PBEsol on HSE06 bands with spin–orbit coupling run on zinc-blende CdS (F-43m) finished: orientation-averaged electron mobility at room temperature = 385.0 cm2/V·s, average electron mobility μ_e parallel to the strain plane at room temperature = 385.0 cm2/V·s, μ_e at room temperature (⊥ strained plane) = 385.0 cm2/V·s, directionally averaged hole mobility at room temperature = 29.24 cm2/V·s, average μ_h in the strain plane at room temperature = 29.24 cm2/V·s, μ_h,⊥ (⊥ to strained plane, T = 300 K) = 29.24 cm2/V·s; vs experimental value: electron mobility 20 cm²/(V s) (sphalerite); CdS (wurtzite, P63mc): hole mobility 50 cm²/(V s) (300 K)
PBEsol run on Nb₃TaN₄ (P6̄m2, #187) finished: min. optical phonon freq. at Γ (imag. as negative) = 110.8 1/cm, ab-plane electron-phonon resistivity at room temperature = 17.91 micro-ohm cm, e-ph resistivity at room temperature (I ∥ c) = 14.83 micro-ohm cm, electron-phonon interaction constant lambda = 0.191, electron MFP at room temperature = 14.50 nm